First-principles data

When Ti2AlAgO6 (C2/m) is calculated with r2SCAN, the ΔEf is -2.82 eV per atom.
When Cr2TiNb16VO14 (P4/mmm) is calculated with r2SCAN (remark: the magnetic order is undecided), the net magnetization is 0.00 μB per atom.
We ran r2SCAN+U on VBaF4 (Cmc21) and found that its theoretical VBM–CBM gap is 2.64 eV.
When Na4InO2F3 (R-3m) is calculated with HSE06, the theoretical minimum vertical gap between the valence and conduction bands is 4.26 eV and the theoretical energy gap including spin-orbit interaction is 4.26 eV.
When Mo2O2BrCl5 (Pc) is calculated with r2SCAN+U+rVV10, the shear modulus G is 13 GPa and the Young's modulus (Y) is 30 GPa.
When Au4Mn (I4/m) is calculated with r2SCAN, the density is 16.42 g/cm^3, the formation energy with respect to competing phases is -11 meV/atom, the cohesive energy (E_coh) is 3.58 eV per atom and the density of states at the Fermi energy is 0.29 per eV per atom. Measurements on it find a density of 16.7 g/cm³ (ordered tetragonal).
When Ga3Pd4Ca (P63/mmc) is calculated with r2SCAN, the V/N is 16.7 Å³/atom.
When ReNiO4 (I41md) is calculated with r2SCAN+U, the density is 8.06 g/cm^3 and the density of states at the Fermi energy is 0.328 per eV per atom.